Simulation summary

Crystal  Space group  Case  Functional  Remark  Result
IrRh$_{2}$NiAl$_{4}$ intermetallic  R$\bar{3}$m  (10$\bar{1}$0)-oriented surface, t$_{film}$ = 3.6 Å  r²SCAN  -  mean distance to the nearest neighbour 2.422 Å; distance between the film's outermost nuclei 2.517 Å; shortest distance between two atoms 2.330 Å
SrInN  -  (100) film, about 10 Å thick (on the ordered crystal's own axes), with Ag for the outermost In  GGA-PBEsol  -  mean distance to the nearest neighbour 2.188 Å; height between the outermost atoms 7.364 Å; distance from a replaced site to the nearest atom of the rest of the film 2.053 Å
Al1 As1 Ca2 Ge1  P2$_{1}$/m  (010)-oriented surface, t$_{film}$ = 4.2 Å  HSE  -  mean distance to the nearest neighbour 2.583 Å; distance between the film's outermost nuclei 2.425 Å; shortest distance between two atoms 2.378 Å
YZn$_{3}$ intermetallic  -  (001) thin film, approximately 10 Å thick, with Hg on the outermost Zn sites  GGA-PBEsol  -  mean distance to the nearest neighbour 2.637 Å; height between the outermost atoms 8.780 Å; distance from a replaced site to the nearest atom of the rest of the film 2.745 Å
GeS  P63mc  sheet, 3 layers  rVV10  -  mean distance to the nearest neighbour 2.456 Å; height between the outermost atoms 10.22 Å; mean spacing of the layers 4.433 Å
Br5 Cs2 F1 Re1  I4mm  (100)-oriented surface, t$_{film}$ = 11.2 Å  HSE  not the ground state  mean distance to the nearest neighbour 2.646 Å; distance between the film's outermost nuclei 11.01 Å; shortest distance between two atoms 1.934 Å
I2 S2 Zr1  P$\bar{1}$  two-dimensional structure, 3 layers thick  HSE06+D3  -  mean distance to the nearest neighbour 2.510 Å; height between the outermost atoms 18.09 Å; mean spacing of the layers 7.070 Å
PtNi$_{2}$Cu$_{3}$ intermetallic  P3m1  (11$\bar{2}$0)-oriented surface, t$_{film}$ = 6.5 Å  GGA-PBEsol  -  mean distance to the nearest neighbour 2.414 Å; distance between the film's outermost nuclei 5.374 Å; shortest distance between two atoms 2.304 Å